Computed values

Ta-substituted rutile GeO2 (P42/mnm) ([Ta] = 7.5×10²⁰ cm⁻³, 2.08% of Ge sites), periodic array of neutral dopants, at the undoped r2SCAN lattice, site symmetry mmm | r2SCAN (remark: not checked against measurements) | average Ta nearest-neighbor distance: 1.991 Å | shortest bond length around Ta: 1.983 Å | largest distance from Ta to a nearest neighbor: 1.995 Å | distance of Ta from the ideal lattice position: 0.00 Å | total magnetic moment per dopant: 0.85 Bohr magnetons | average nearest-neighbor distance of the replaced atom in the undoped crystal: 1.888 Å